Computed values

When Sn5O8 (P42/m) is calculated with r2SCAN, the calculated band-gap energy is 0.73 eV.
We ran r2SCAN on cubic intermetallic NbW3 (Fm-3m, #225) and found that its calculated band-gap energy is 0.00 eV.